DFT results

crystal, space group, system, theory, remark, result
monoclinic ZrO2, P21/c, "Mg on Zr's site, net spin 1 μB at charge +1 and 0 μB at charge 0", HSE06, the same atoms are lower as another defect; from an extrapolated curve; such values missed their lab check, "relaxation energy (charge +1, from the geometry of charge 0) 1.01 eV; Huang Rhys factor (charge +1, from the geometry of charge 0) 23"
layered hexagonal (held flat) GaN with In on 8.33% of the cation sites, -, "clamped to the wurtzite phase's (0001) plane at +2% biaxial strain, one quasi-random Ga44In4N48 cell", r2SCAN, not checked against measurements, energy relative to the wurtzite film 469.8 meV per formula unit
ordered AlSb₀.₁₂₅As₀.₈₇₅, "F4̄3m, No. 216", "interstitial Fe, chemically ordered alloy", DD-RSH-CAM, a lower state may be missing; less sure for a partly filled d or f shell; this method missed its lab check, transition level above valence band (+2/+1) 0.78 eV; transition level below conduction band (+2/+1) 1.00 eV
free-standing 1T-SnS₂ ML with NO in place of one S atom, -, -, HSE06, not checked against measurements, "formation energy when neutral (from N2 gas, O2 gas and α-S) 1.14 eV"
TiTaN₂, "I4₁/amd, No. 141", "oxygen trapped by the titanium vacancy, O environment Ti_1Ta_2N_3", RPBE on rescaled r2SCAN geometries, "not checked against measurements; the real crystal is probably full of vacancies, unlike this ideal one", "binding energy of interstitial O to the vacancy (positive if they attract, without zero-point energy) 0.88 eV; binding energy of interstitial O to the vacancy (positive if they attract, with zero-point energy from r2SCAN) 0.89 eV"
cubic Y2O3, Ia-3, "Ni on Y's site, on the Y site with 6 O neighbours at a mean 2.28 Å, net spin 1 μB at charge -2 and 0 μB at charge -3, in a metastable form at charge -3", r2SCAN, it has rearranged away from the named sites; a lower electronic state was found; such energies were too low in their lab check, vertical photoionization energy (electron release from charge -3) 1.52 eV
m-hafnium dioxide, -, "interstitial As, q = +3, defect density 1×10²⁰ cm⁻³, without phonon-carrier scattering, orientational average", r2SCAN + T-matrix and Boltzmann transport, this method missed its lab check on dopants that give free carriers; the defect's scattering is probably a little low; the host's anharmonic force constants fit less well than usual, reduction of the lattice thermal conductivity at 300 K 27 %; added thermal resistivity at 300 K 28 m K/kW
amorphous SiO₂ with a surface OH density of 4.1 nm⁻², -, "reaction O-H* + O-Nb(NtBu)(NEt2)2* → (O)2Nb(NtBu)(NEt2)* + HNEt2 (later ligand exchange; following O-H* + Nb(NtBu)(NEt2)3 → O-Nb(NtBu)(NEt2)2* + HNEt2; the grafted Nb is bonded to one O of the surface), simulation box cross-sectional area: 1.45 nm2", r2SCAN+rVV10, may be largely strain; one patch of a glass that a learned potential made, length of the new Nb-O bond in the product 2.00 Å
c-boron monophosphide, -, substitutional K on the B site, r2SCAN with HSE06 band edges, not converged with the cell's size, zero phonon line (electron capture at charge +1) 1.13 eV
a-Al₂O₃-coated a-InGaZn₄O₇, -, O atom (bonded to 2 Al at 1.73 Å and 1 Zn at 1.94 Å; bonded to the added Zn; 3.7 Å into the amorphous Al2O3 from the interface) at Zn on Al's site (charge -1; 5.2 Å into the amorphous Al2O3 from the interface) in a stack, HSE06 ΔSCF, atoms' shifts narrowly missed their lab check; one small model of the interface, core-level O 1s binding-energy shift (relative to the mean line inside the amorphous Al2O3 without the defect) -0.70 eV
the reaction IrF6* → IrF5* + F* on Al/Ir-terminated IrAl(110) precovered with 2.9 CH3CH(CH2)CH3 per nm², -, 1.02 nm² cell, harmonic transition-state theory on optB88-vdW//rev-vdW-DF2, "the same calculation in rev-vdW-DF2 missed its lab check on clean surfaces' barriers; may be too fast, as any rise to the separated fragments isn't counted", log10 of the forward rate constant in s⁻¹ (200 °C) 11.4; log10 of the forward rate constant in s⁻¹ (300 °C) 11.7; log10 of the forward rate constant in s⁻¹ (400 °C) 11.8
nickel monoaluminide, "Pm3̄m, No. 221", "off-center C_Ni paired with off-center O_Ni, CsCl type, 108-site supercell, r = 2.76 Å (lattice-site distance 2.86 Å), 2 common host neighbours, C has 1 Ni and 4 Al nearest neighbours, O has 4 Al and 1 Ni", RPBE on rescaled r2SCAN geometries, not checked against measurements; the lone C has another site of nearly the same energy; may include binding to the vacancies beside the guests, binding energy (positive if they attract) 0.368 eV
a-Ga-Zn-O (cation ratio Ga:Zn = 2:1), -, "Ga atom (bonded to 5 O; 3.05 Å from the defect) at interstitial H (charge -1; as H on metal; nearest metals Zn at 1.6 Å, Ga at 1.9 Å, Ga at 2.9 Å, Ga at 2.9 Å and Ga at 3.0 Å)", r2SCAN, such values missed their lab check; a learned potential made the glass; usually not the lowest form at this charge, quadrupole coupling C_Q of ⁷¹Ga -5.3 MHz; field-gradient asymmetry η 0.44
"gas-phase oxidative addition Rh(acac)(cod) + SiH₂Cl₂ -> Rh(SiH₂Cl)(acac)(cod)Cl (acac = acetylacetonate, cod = 1,5-cyclooctadiene)", -, "acac: acetylacetonate, cod: 1,5-cyclooctadiene", PW6B95-D3(BJ)//ωB97X-D3(BJ), the same calculation in ωB97M-V missed its lab check on activation energies; a lower saddle may exist, "activation enthalpy at 298 K (from separated reactants, singlet path) 56.1 kJ/mol"
bare (110) facet of RuO₂, -, "etch step *OH + *OH → *O + H2O(g) (H2O forming from OH and a neighbouring OH; once the site has reacted with 2 HCl), periodic surface cell, 1.18 nm² in area", transition-state theory on RPBE//r2SCAN+rVV10, not checked against measurements; its electronic state is in doubt; r2SCAN+rVV10's magnetism here may be an artefact; the initial surface may have a lower form; the products lie above the transition state, log10 of the rate constant of crossing the barrier in s⁻¹ (25 °C) -15.8; log10 of the rate constant of crossing the barrier in s⁻¹ (250 °C) -3.1; log10 of the rate constant of crossing the barrier in s⁻¹ (600 °C) 3.7
wolfram, "Im3̄m, No. 229", "ordered alloy formed by replacing 1 out of every 16 W atoms with Os, W₁₅Os cell in Pm-3m, no net charge, uniaxial-stress tension in [100], other stress components zero", r2SCAN, not checked against measurements; earlier instabilities weren't tested, ideal tensile strength (first peak of the true stress) 28.6 GPa; engineering tensile strain at the peak stress 12.5 %; change in the ideal tensile strength from the pure host's -11.6 %